HSE06 gives AuPt2Zn3 (P4/mmm, No. 123) (P = 4.5 GPa) a frequency of the lowest Γ-point optical mode (negative values denote imaginary frequencies) of 49.89 1/cm. PBEsol predicts that InY2Zn (P4/mmm, No. 123) (+2.4% axial strain in the [001] direction) has a calculated band gap Eg of 0.00 eV. GFN1-xTB (tight binding) gives wurtzite GeSi (P63mc, No. 186) (P = 1 GPa) a frequency of the lowest Γ-point optical mode (negative values denote imaginary frequencies) of 60.56 1/cm. r2SCAN gives Na2O2Pt (P-3m1, No. 164) (remark: without LO-TO splitting) a maximum zone-center phonon frequency (no LO-TO splitting) of 389 1/cm.